Simulation summary

Within r²SCAN+U, CaCrMoO₄ (Pmmn) is found to have a density of 4.75 g/cm³ and an energy above competing phases of 56 meV/atom.
Within r²SCAN+U, Sr3NiO4 (Immm) is found to have a density of 5.37 g/cm³ and an energy above competing phases of 71 meV/atom.
La2NbO4 (I4/m) was studied in r2SCAN, where its density equals 6.10 g/cm³, its energy above competing phases equals 82 meV/atom and its cohesive energy equals 6.88 eV/atom.
Within r²SCAN+rVV10, ErZrSbO5 (P21/c) is found to have a density of 7.04 g/cm³ and an energy above competing phases of 23 meV/atom.
ScRu₃Au (P2/c) was studied in r2SCAN, where its density equals 11.52 g/cm³, its energy above competing phases equals 62 meV/atom, its cohesive energy equals 5.60 eV/atom and its states at Fermi level equals 0.64 per eV per atom.
Within r²SCAN+rVV10, AuCAs (P-1) is found to have a density of 9.68 g/cm³, an energy above competing phases of 90 meV/atom, a cohesive energy of 4.78 eV/atom and a states at Fermi level of 0.18 per eV per atom.
Within r2SCAN, FePtSi₂ (Pmn2₁) is found to have a density of 9.41 g/cm³, an energy above competing phases of 45 meV/atom, a cohesive energy of 5.37 eV/atom and a states at Fermi level of 0.22 per eV per atom.
Within r²SCAN+rVV10, GeSb₂Se₅ (P-1) is found to have a density of 4.92 g/cm³, an energy above competing phases of 47 meV/atom and a cohesive energy of 3.14 eV/atom.